First-principles data

## Ru2Al3 [P-3m1]
AM05 results
lowest optical phonon frequency at Γ (imaginary shown as negative): 156.1 cm^-1

## ordered LuScS₂Br₁.₅Cl₀.₅ [No. 42]
HSE06+D3 results
mean atomic volume: 27.2 Å³ per atom

## BaBS₃ [No. 1]
r²SCAN results
mean atomic volume: 25.8 Å³ per atom

## ordered Sn₀.₅Si₀.₅O₂ [No. 82]
HSE06 results
mean atomic volume: 18.4 Å³ per atom